Simulation summary

- CH3CH* → CH2CH* + H* on Co/Si-terminated CoSi(100): optB88-vdW//rev-vdW-DF2 (remark: the same calculation in rev-vdW-DF2 missed its lab check) activation energy (Ea) relative to the adsorbed reactant state 0.28 eV
- COOH* → CO2* + H* on Mo(110) precovered with 10.7 O/nm², cell cross-section 1.12 nm^2: optB88-vdW//rev-vdW-DF2 (remark: the same calculation in rev-vdW-DF2 missed its lab check on clean surfaces' barriers; the layer has a lower arrangement that the search missed; the barrier may be far too high, as the path may not begin at the reactant's lowest pose; the layer rearranges into a higher form than its reference, and a lower one may exist) activation energy (Ea) relative to the adsorbed reactant state 1.77 eV, transition-state energy relative to that on the clean surface, both referenced to the gas phase 1.17 eV
- cleavage of chlorine from surface-bound SiCl4, with SiCl3 and Cl both staying adsorbed, on tetragonal MoSi2(112) terminated by silicon: r2SCAN+rVV10//rev-vdW-DF2 (remark: the same calculation in rev-vdW-DF2 missed its lab check) activation energy (Ea) relative to the adsorbed reactant state 0.95 eV, TS energy vs. gas-phase reactant 0.53 eV
- H2O* → OH* + H* on Rh(111) precovered with 11.9 O/nm², cell cross-section 1.01 nm^2: RPBE//rev-vdW-DF2 activation energy (Ea) relative to the adsorbed reactant state 1.64 eV, reverse activation barrier from the separately adsorbed products 0.20 eV, TS energy vs. gas-phase reactant 1.43 eV, transition-state energy relative to that on the clean surface, both referenced to the gas phase 0.50 eV
- decomposition step of surface-bound cyclic CCCH2CH2CCCH2CH to cyclic CCCH2CH2CCCHCH plus adsorbed H on Ru(0001): rev-vdW-DF2 (remark: this method missed its lab check) activation energy (Ea) relative to the adsorbed reactant state 0.69 eV
- the reaction CH3C(CH)O* → CH3CO* + CH* on Ir(111): r2SCAN+rVV10//rev-vdW-DF2 (remark: the same calculation in rev-vdW-DF2 missed its lab check) activation energy (Ea) relative to the adsorbed reactant state 0.60 eV
- TiNCl2* → TiNCl* + Cl* on N/Ti-terminated TiN(100): optB88-vdW//rev-vdW-DF2 (remark: the same calculation in rev-vdW-DF2 missed its lab check) activation energy (Ea) relative to the adsorbed reactant state 1.46 eV
- scission of chemisorbed Sc(CH3NCH2) into adsorbed Sc and adsorbed CH3NCH2 on Al/Sc-terminated Al3Sc(111): optB88-vdW//rev-vdW-DF2 (remark: the same calculation in rev-vdW-DF2 missed its lab check; the saddle is mainly another motion than the bond's breaking) activation energy (Ea) relative to the adsorbed reactant state 0.96 eV